Task: estimate the HSE06@PBE result for a two-dimensional structure of GeSb<sub>2</sub>Se<sub>2</sub>Te<sub>2</sub> (in-plane uniaxial ε = -1%, ⊥ shortest lattice translation) (remark: doubtful).
Answer: ionization potential (IP) 4.68 eV

Task: estimate the PBEsol result for a sheet of WMoSe3Te (+0.75% uniaxial strain along a shortest lattice vector) (remark: doubtful).
Answer: ionization potential (IP) 5.34 eV

Q: What does LDA give for a two-dimensional structure of LiO<sub>4</sub>Br (constrained to the LiO<sub>4</sub>I lattice)?
A: The ionization potential (IP) is 8.30 eV.

Q: What does HSE06 give for a two-dimensional structure of Hf<sub>2</sub>Zr<sub>2</sub>S<sub>3</sub>Se<sub>5</sub>?
A: The ionization potential (IP) is 6.21 eV.

Task: estimate the PBEsol result for a two-dimensional structure of Ge<sub>5</sub>SiP<sub>6</sub> (biaxial strain ε<sub>∥</sub> = +2.4%).
Answer: ionization potential (IP) 5.67 eV

Q: What does r2SCAN give for a two-dimensional structure of InGe<sub>2</sub>SbS<sub>5</sub> (remark: doubtful)?
A: The ionization potential (IP) is 5.43 eV.

Q: What does PBE give for a two-dimensional structure of ordered MoSe<sub>0.5</sub>S<sub>1.5</sub> (uniaxial strain of -2.4% parallel to the shortest primitive vector) (remark: doubtful)?
A: The ionization potential (IP) is 5.51 eV.

Q: What does AM05 give for a two-dimensional structure of ScSbSe<sub>3</sub>?
A: The ionization potential (IP) is 5.55 eV.